We ran HSE12s on a sheet of ZrSnSe4 (space group P21/m) (1 layer) and found that its calculated E_g is 1.37 eV.

We ran HSE06+D3(BJ) on Cu2MoBr6 (space group R-3, No. 148) (remark: doubtful) and found that its calculated E_g is 0.30 eV.

When the (11-20) surface of La2AgIn3 (space group P3m1) (4.9 Å film) is calculated with HSE06, the calculated E_g is 0.00 eV.

We ran LDA on Ti3VMn4 (space group P4/mmm, No. 123) and found that its calculated E_g is 0.00 eV.